Calculated properties

Task: estimate the r2SCAN result for HfNi$_2$As$_2$ (No. 164).
Answer: ΔH$_f$ -0.63 eV atom⁻¹

Task: estimate the HISS result for MgAl$_2$GeO$_6$(001) (No. 15) (t$_{film}$ = 10.0 Å) (remark: doubtful: it includes the strain energy of another functional's geometry).
Answer: surface formation energy 1.18 J/m2